Computed values

Within r2SCAN+U+rVV10 shifted to the HSE06 gap, TiGaK<sub>2</sub>Cl<sub>6</sub> in P-1, #2 is found to have a refractive index in the long-wavelength limit of 1.86, a clamped-ion dielectric permittivity ε(∞) of 3.45, a refractive index at 589 nm of 1.93, a static electronic birefringence of 0.030, a birefringence value (Δn) at λ = 589 nm of 0.038 and an Abbe value of 13. Within r2SCAN+rVV10 shifted to the HSE06 gap, PaLi<sub>2</sub>K<sub>2</sub>Te<sub>4</sub> in C2/m, #12 is found to have a refractive index in the long-wavelength limit of 2.28, a clamped-ion dielectric permittivity ε(∞) of 5.20, a refractive index at 589 nm of 2.43, a static electronic birefringence of 0.084, a birefringence value (Δn) at λ = 589 nm of 0.108 and a direct absorption onset at α = 1 μm⁻¹ of 2.97 eV. Within r2SCAN+rVV10 shifted to the HSE06 gap, UPb<sub>2</sub>K<sub>3</sub>S<sub>6</sub> in C2/m, #12 is found to have a refractive index in the long-wavelength limit of 2.41, a clamped-ion dielectric permittivity ε(∞) of 5.79, a refractive index at 589 nm of 2.59, a static electronic birefringence of 0.239, a birefringence value (Δn) at λ = 589 nm of 0.334 and a direct absorption onset at α = 1 μm⁻¹ of 2.64 eV. Within r2SCAN shifted to the HSE06 gap, Fe<sub>3</sub>MnTe<sub>4</sub> in Cm, #8 is found to have a refractive index in the long-wavelength limit of 3.06, a clamped-ion dielectric permittivity ε(∞) of 9.37, a refractive index at 589 nm of 3.47, a static electronic birefringence of 0.077, a birefringence value (Δn) at λ = 589 nm of 0.922 and a direct absorption onset at α = 1 μm⁻¹ of 1.55 eV. Within r2SCAN+U shifted to the HSE06 gap, CoLaB<sub>5</sub>O<sub>10</sub> in P2<sub>1</sub>/c, #14 is found to have a refractive index in the long-wavelength limit of 1.76, a clamped-ion dielectric permittivity ε(∞) of 3.11, a refractive index at 589 nm of 1.78, a static electronic birefringence of 0.041, a birefringence value (Δn) at λ = 589 nm of 0.043 and an Abbe value of 66. Within r2SCAN shifted to the HSE06 gap, CrBiO<sub>4</sub>F in C2/m, #12 is found to have a refractive index in the long-wavelength limit of 2.14, a clamped-ion dielectric permittivity ε(∞) of 4.59, a refractive index at 589 nm of 2.25, a static electronic birefringence of 0.055, a birefringence value (Δn) at λ = 589 nm of 0.067 and an Abbe value of 13. V<sub>2</sub>P<sub>3</sub>O<sub>12</sub> in P-1, #2 was studied in r2SCAN+U shifted to the HSE06 gap, where its refractive index in the long-wavelength limit equals 2.09, its clamped-ion dielectric permittivity ε(∞) equals 4.38, its refractive index at 589 nm equals 2.56, its static electronic birefringence equals 0.077, its birefringence value (Δn) at λ = 589 nm equals 0.445 and its direct absorption onset at α = 1 μm⁻¹ equals 2.08 eV. CrPdGeO<sub>6</sub> in P4<sub>2</sub>nm, #102 was studied in r2SCAN shifted to the HSE06 gap, where its refractive index in the long-wavelength limit equals 2.77, its clamped-ion dielectric permittivity ε(∞) equals 7.68, its refractive index at 589 nm equals 3.33, its static electronic birefringence equals 0.159, its birefringence value (Δn) at λ = 589 nm equals 0.452 and its direct absorption onset at α = 1 μm⁻¹ equals 2.26 eV. Within r2SCAN+rVV10 shifted to the HSE06 gap, ScPaSr<sub>2</sub>As<sub>4</sub> in P2/m, #10 is found to have a refractive index in the long-wavelength limit of 3.56, a clamped-ion dielectric permittivity ε(∞) of 12.7, a refractive index at 589 nm of 3.89, a static electronic birefringence of 0.352, a birefringence value (Δn) at λ = 589 nm of 0.770 and a direct absorption onset at α = 1 μm⁻¹ of 0.90 eV. Within r2SCAN shifted to the HSE06 gap, Gd2H4Te in R-3m is found to have a refractive index in the long-wavelength limit of 2.81, a clamped-ion dielectric permittivity ε(∞) of 7.88, a refractive index at 589 nm of 3.17, a static electronic birefringence of 0.036, a birefringence value (Δn) at λ = 589 nm of 0.005 and a direct absorption onset at α = 1 μm⁻¹ of 2.42 eV. InAgF<sub>4</sub> in P2<sub>1</sub>/c, #14 was studied in r2SCAN shifted to the HSE06 gap, where its refractive index in the long-wavelength limit equals 1.58, its clamped-ion dielectric permittivity ε(∞) equals 2.50, its refractive index at 589 nm equals 1.60, its static electronic birefringence equals 0.026, its birefringence value (Δn) at λ = 589 nm equals 0.028 and its direct absorption onset at α = 1 μm⁻¹ equals 3.56 eV. AuLaBa<sub>2</sub>O<sub>6</sub> in Fm-3m, #225 was studied in r2SCAN shifted to the HSE06 gap, where its refractive index in the long-wavelength limit equals 2.26, its clamped-ion dielectric permittivity ε(∞) equals 5.13, its refractive index at 589 nm equals 2.37, its Abbe value equals 16, its direct absorption onset at α = 1 μm⁻¹ equals 3.76 eV and its calculated excess of the optical onset over the energy gap equals 0.22 eV. CuAsS<sub>2</sub> in Pna2<sub>1</sub>, #33 was studied in r2SCAN shifted to the HSE06 gap, where its refractive index in the long-wavelength limit equals 3.15, its clamped-ion dielectric permittivity ε(∞) equals 9.92, its refractive index at 589 nm equals 3.55, its static electronic birefringence equals 0.576, its birefringence value (Δn) at λ = 589 nm equals 0.578 and its direct absorption onset at α = 1 μm⁻¹ equals 1.15 eV. MgSr<sub>2</sub>P<sub>2</sub> in Cmc2<sub>1</sub>, #36 was studied in r2SCAN+rVV10 shifted to the HSE06 gap, where its refractive index in the long-wavelength limit equals 2.63, its clamped-ion dielectric permittivity ε(∞) equals 6.89, its refractive index at 589 nm equals 2.98, its static electronic birefringence equals 0.036, its birefringence value (Δn) at λ = 589 nm equals 0.079 and its direct absorption onset at α = 1 μm⁻¹ equals 2.26 eV. Within r2SCAN+U+rVV10 shifted to the HSE06 gap, Tl4VCl7 in C2/m is found to have a refractive index in the long-wavelength limit of 2.04, a clamped-ion dielectric permittivity ε(∞) of 4.16, a refractive index at 589 nm of 2.15, a static electronic birefringence of 0.100, a birefringence value (Δn) at λ = 589 nm of 0.181 and a direct absorption onset at α = 1 μm⁻¹ of 2.30 eV. Cl6Li2MnSn in R3, rhombohedral was studied in r2SCAN+U shifted to the HSE06 gap, where its refractive index in the long-wavelength limit equals 1.92, its clamped-ion dielectric permittivity ε(∞) equals 3.70, its refractive index at 589 nm equals 1.98, its static electronic birefringence equals 0.012, its birefringence value (Δn) at λ = 589 nm equals 0.011 and its Abbe value equals 21. AuTeCl<sub>7</sub> in P-1, #2 was studied in r2SCAN+rVV10 shifted to the HSE06 gap, where its refractive index in the long-wavelength limit equals 2.09, its clamped-ion dielectric permittivity ε(∞) equals 4.35, its refractive index at 589 nm equals 2.20, its static electronic birefringence equals 0.306, its birefringence value (Δn) at λ = 589 nm equals 0.408 and its Abbe value equals 10. AgTlF<sub>2</sub> in Amm2, #38 was studied in r2SCAN shifted to the HSE06 gap, where its refractive index in the long-wavelength limit equals 2.24, its clamped-ion dielectric permittivity ε(∞) equals 5.01, its refractive index at 589 nm equals 2.51, its static electronic birefringence equals 0.435, its birefringence value (Δn) at λ = 589 nm equals 0.873 and its direct absorption onset at α = 1 μm⁻¹ equals 2.40 eV. LiPb2B5O10 in P21/m was studied in r2SCAN shifted to the HSE06 gap+SOC, where its refractive index in the long-wavelength limit equals 1.85, its clamped-ion dielectric permittivity ε(∞) equals 3.42, its refractive index at 589 nm equals 1.89, its static electronic birefringence equals 0.030, its birefringence value (Δn) at λ = 589 nm equals 0.034 and its Abbe value equals 31. Within r2SCAN shifted to the HSE06 gap, ScAg<sub>3</sub>Cl<sub>6</sub> in R-3, #148 is found to have a refractive index in the long-wavelength limit of 1.93, a clamped-ion dielectric permittivity ε(∞) of 3.73, a refractive index at 589 nm of 1.98, a static electronic birefringence of 0.021, a birefringence value (Δn) at λ = 589 nm of 0.022 and an Abbe value of 25. BiNa<sub>2</sub>KCl<sub>6</sub> in R3, #146 was studied in r2SCAN shifted to the HSE06 gap+SOC, where its refractive index in the long-wavelength limit equals 1.80, its clamped-ion dielectric permittivity ε(∞) equals 3.25, its refractive index at 589 nm equals 1.87, its static electronic birefringence equals 0.013, its birefringence value (Δn) at λ = 589 nm equals 0.017 and its Abbe value equals 17. VNbCrO<sub>6</sub> in P4<sub>2</sub>nm, #102 was studied in r2SCAN+U shifted to the HSE06 gap, where its refractive index in the long-wavelength limit equals 2.51, its clamped-ion dielectric permittivity ε(∞) equals 6.32, its refractive index at 589 nm equals 2.74, its static electronic birefringence equals 0.067, its birefringence value (Δn) at λ = 589 nm equals 0.062 and its direct absorption onset at α = 1 μm⁻¹ equals 2.46 eV. Within r2SCAN shifted to the HSE06 gap, CsKRhF6 in P312 is found to have a refractive index in the long-wavelength limit of 1.48, a clamped-ion dielectric permittivity ε(∞) of 2.19, a refractive index at 589 nm of 1.50, a static electronic birefringence of 0.012, a birefringence value (Δn) at λ = 589 nm of 0.017 and a direct absorption onset at α = 1 μm⁻¹ of 2.46 eV. Ho<sub>2</sub>SiAt<sub>2</sub> in R-3m, #166 was studied in r2SCAN+rVV10 shifted to the HSE06 gap, where its refractive index in the long-wavelength limit equals 3.53, its clamped-ion dielectric permittivity ε(∞) equals 12.5, its refractive index at 589 nm equals 2.35, its static electronic birefringence equals 0.892, its birefringence value (Δn) at λ = 589 nm equals 1.472 and its direct absorption onset at α = 1 μm⁻¹ equals 0.87 eV. Ca<sub>2</sub>NAt in R-3m, #166 was studied in r2SCAN shifted to the HSE06 gap, where its refractive index in the long-wavelength limit equals 2.38, its clamped-ion dielectric permittivity ε(∞) equals 5.66, its refractive index at 589 nm equals 2.56, its static electronic birefringence equals 0.056, its birefringence value (Δn) at λ = 589 nm equals 0.058 and its direct absorption onset at α = 1 μm⁻¹ equals 2.66 eV. Within r2SCAN+U shifted to the HSE06 gap, yttrium orthoferrite in R-3c, #167 is found to have a refractive index in the long-wavelength limit of 2.18, a clamped-ion dielectric permittivity ε(∞) of 4.76, a refractive index at 589 nm of 2.26, a static electronic birefringence of 0.094, a birefringence value (Δn) at λ = 589 nm of 0.099 and an Abbe value of 20. In experiments on YFeO3 (Pnma), the size of the birefringence is 0.034 (single crystal, n_a - n_b, light along c, wavelengths 1100-1800 nm; later compensator data somewhat smaller, polarization rotation spectrum). FeRb<sub>2</sub>Cl<sub>2</sub>F<sub>2</sub> in C2/m, #12 was studied in r2SCAN+U shifted to the HSE06 gap, where its refractive index in the long-wavelength limit equals 1.61, its clamped-ion dielectric permittivity ε(∞) equals 2.60, its refractive index at 589 nm equals 1.63, its static electronic birefringence equals 0.046, its birefringence value (Δn) at λ = 589 nm equals 0.052 and its Abbe value equals 46. Within r2SCAN+rVV10 shifted to the HSE06 gap, Cs4La3YS8 in R-3m is found to have a refractive index in the long-wavelength limit of 2.15, a clamped-ion dielectric permittivity ε(∞) of 4.61, a refractive index at 589 nm of 2.25, a static electronic birefringence of 0.071, a birefringence value (Δn) at λ = 589 nm of 0.089 and an Abbe value of 15. Within r2SCAN shifted to the HSE06 gap, BiAcO<sub>4</sub> in I4<sub>1</sub>/a, #88 is found to have a refractive index in the long-wavelength limit of 2.12, a clamped-ion dielectric permittivity ε(∞) of 4.51, a refractive index at 589 nm of 2.25, a static electronic birefringence of 0.036, a birefringence value (Δn) at λ = 589 nm of 0.024 and a direct absorption onset at α = 1 μm⁻¹ of 2.71 eV. K3Na3CdCl8 in R-3m was studied in r2SCAN+rVV10 shifted to the HSE06 gap, where its refractive index in the long-wavelength limit equals 1.60, its clamped-ion dielectric permittivity ε(∞) equals 2.55, its refractive index at 589 nm equals 1.62, its static electronic birefringence equals 0.002, its birefringence value (Δn) at λ = 589 nm equals 0.002 and its Abbe value equals 46. WCuBa<sub>2</sub>O<sub>6</sub> in I4/mmm, #139 was studied in r2SCAN shifted to the HSE06 gap, where its refractive index in the long-wavelength limit equals 2.14, its clamped-ion dielectric permittivity ε(∞) equals 4.57, its refractive index at 589 nm equals 2.20, its static electronic birefringence equals 0.171, its birefringence value (Δn) at λ = 589 nm equals 0.215 and its Abbe value equals 23. BeLuRbF<sub>6</sub> in P2<sub>1</sub>/m, #11 was studied in r2SCAN shifted to the HSE06 gap, where its refractive index in the long-wavelength limit equals 1.46, its clamped-ion dielectric permittivity ε(∞) equals 2.14, its refractive index at 589 nm equals 1.47, its static electronic birefringence equals 0.012, its birefringence value (Δn) at λ = 589 nm equals 0.012 and its Abbe value equals 120.